DFT-r2SCAN gives ScMo6S8 [R-3] a field gradient Vzz (Sc) of -7.18 ×10²¹ V/m², a field gradient's asymmetry (Sc) of 0.00, a quadrupole coupling size (Sc) of 38.2 MHz, a highest NQR line (Sc) of 8.19 MHz, a field gradient Vzz (Mo) of 4.05 ×10²¹ V/m² and a field gradient's asymmetry (Mo) of 0.40.